Crystal  Space group  Case  Method  Result
monoclinic Ga3Al4P2As5  Cm  -3% biaxial strain in the (010) plane  PBEsol  hole mass (harmonic mean over directions) 0.233 m_e; energy relative to the unstrained cell 20.18 meV/atom; mean in-plane stress, positive in tension -4.892 GPa
tetragonal bismuth scandate  I4/mcm  -  r2SCAN  density 7.720 g/cm³; mean distance to the nearest neighbour 2.139 Å; lattice constant a 5.663 Å; lattice constant c 8.099 Å; mean distance from the Sc site to its 6 nearest neighbours 2.073 Å